First-principles data

At the r²SCAN level, NbNi2Al [No. 123] shows an enthalpy of formation of -0.44 eV/atom.

At the r²SCAN+D3(BJ) level, MgScWO4 [Imma] shows an enthalpy of formation of -2.68 eV/atom.

According to LDA (VWN), Ti2RuSi2 [No. 12] has a D(E) averaged from about 0.4 eV below to about 0.4 eV above EF of 0.732 states/eV per atom.

At the HSE06 level, AuAsO4 [No. 15] shows a theoretical band gap of 3.69 eV.

At the DD-PBE0 level, AlSiTe [No. 166] shows a theoretical band gap of 1.49 eV.

According to PBEsol, Mg9InGa2 [No. 123] has a D(E) averaged from about 0.4 eV below to about 0.4 eV above EF of 0.402 states/eV per atom.

According to r²SCAN, Hf2Ti2C [P-3m1] has a D(E) averaged from about 0.2 eV below to about 0.2 eV above EF of 0.646 states/eV per atom.

According to r²SCAN, ScZn3GaS6 [No. 160] has an enthalpy of formation of -1.17 eV/atom.

At the r²SCAN+D3(BJ) level, LiNaMoSe4 [No. 82] (remark: doubtful: it relaxed to a cell whose proportions differ from the given one's by over 8%; without LO-TO splitting) shows a highest phonon wavenumber at q = 0 (without LO–TO splitting) of 353 cm⁻¹.

At the LDA level, Sc2O2Se [No. 164] shows a volume of 13.6 Å3/atom.

At the PBEsol level, K2TlInCl8 [I-4] (at 1 GPa) (remark: without LO-TO splitting) shows a highest phonon wavenumber at q = 0 (without LO–TO splitting) of 314 cm⁻¹.

According to LDA, rock-salt cadmium selenide (remark: doubtful) has a D(E) averaged from about 0.4 eV below to about 0.4 eV above EF of 0.299 states/eV per atom.